DFT results

Calculations on a (100) slab of tetragonal BeS (P4_2/mnm) (Be termination above S) with DFT (r2SCAN) yield a specific surface energy of 0.43 J/m2. Calculations on a (112) slab of tetragonal Ca2Pd3GaSi4 (P-4m2) (PdSi termination above Ca2PdGaSi2) with DFT (r2SCAN) yield an outward displacement of the outermost Si atoms relative to the slab centre of -0.07 Å and an outward displacement of the outermost Pd atoms relative to the slab centre of -0.26 Å. Calculations on a Vac_As center in monoclinic Na3Cd2AsO6 (C2/m) with DD-RSH-CAM (remark: further charges may be stable) yield a (+/0) thermodynamic transition level above the valence band edge of 2.14 eV, a (+/0) thermodynamic transition level below the conduction band edge of 2.44 eV, a (0/-) thermodynamic transition level above the valence band edge of 2.80 eV, a (0/-) thermodynamic transition level below the conduction band edge of 1.77 eV, a (-/2-) thermodynamic transition level above the valence band edge of 3.40 eV and a (-/2-) thermodynamic transition level below the conduction band edge of 1.17 eV. Calculations on interstitial Pd in 4H-SiC (P63mc) with r²SCAN with HSE06 band edges (remark: further charges may be stable) yield a no-phonon line energy for electron trapping by the defect in charge state +1 of 1.98 eV, a structural relaxation energy after a defect of charge +1 captures an electron of 0.44 eV, a mean phonon energy ħω for electron capture at q = +1 of 61 meV, a classical barrier for nonradiative electron capture in the +1 charge state of 1.36 eV, a peak emission energy Eem for electron capture at charge +1 (if radiative) of 1.54 eV and a spectral width of the emission at T = 300 K (e⁻ capture, initial q = +1) of 0.42 eV.